r2SCAN molecular dynamics run on clean Cu(111) surface after addition of 9.1 H/nm², recoil ejection of Cu from the surface, kick along the outward normal to the Cu atom, which has 9 Cu-Cu and 2 Cu-H bonds to the surface and lies 0.93 Å below the highest atom, 0.66 nm² cell at 0 K, one trajectory after a recoil of 5.27 eV finished: normal component of the Cu kinetic energy after 132.79 fs = 0.49 eV, normal component of the Cu kinetic energy after 178.99 fs = 0.28 eV